Simulation summary

Tl₃VSe₄(010) (Pnma, no. 62)
functional: r2SCAN
valence band maximum below the vacuum level: 5.3 eV

LiBiSe₂(100) (Fd-3m, no. 227)
functional: r2SCAN+rVV10
valence band maximum below the vacuum level: 5.0 eV